Crystal  Space group  Case  Theory  Remark  Result  experiment
(10-10)-oriented Mg2Ni3P surface  No. 194  12.7 Å slab  DFT (r2SCAN)  -  γ_surf 1.64 J/m²  -
WMoSSe3  No. 6  nanosheet, 1L  DFT-LDA  doubtful  ionization energy 5.78 eV  -
(001)-oriented cubic zirconium nitride surface  -  20.5 Å slab  DFT (PBEsol)  -  WF 2.33 eV  ZrN (Fm-3m): work function = 3.9 eV
ScIn2N3  No. 164  Mg_Sc defect, substitution level 1/4  DFT (r2SCAN)  -  cell length a 3.258 angstrom; c lattice constant 7.920 angstrom; mean distance between the dopant and its 6 nearest neighbours 2.277 angstrom; volume change per atom -0.541 %  -
Ba4Rh2Ag  No. 122  Cu_Ag defect, substitution level 1/4  MACE-MPA-0 (machine-learned potential)  -  substitution energy 0.62 eV  -
Pd3NiSb8  No. 148  Sb_i^0 defect, 24-atom supercell  r2SCAN+SOC  -  density of states within about 0.4 eV of the Fermi energy 0.378 states/eV per atom  -
In3AlAs4  P3m1  (11-20) surface, 4.2 Å film  r2SCAN+rVV10  -  γ_surf 0.58 J/m²  -
anti-ReO3 copper nitride  -  Be_Cu defect, substitution level 1/24  hybrid DFT (HSE06)  -  calculated width of the largest electronic gap close to EF 0.729 eV; calculated HOMO-LUMO gap 0.000 eV  undoped Cu3N (Pm-3m): band gap = 1.75 eV